Simulation summary

gaseous Ir(EtCp)(C2H4)2⁺, doublet, cation of: (ethylcyclopentadienyl)bis(ethylene)iridium; ωB97X-D3(BJ); ZPE correction: 6.880 eV
gaseous OsS⁻, quartet, anion of: osmium monosulfide; ωB97X-D3(BJ); ZPE correction: 0.032 eV; harmonic vibrational frequency: 513 cm⁻¹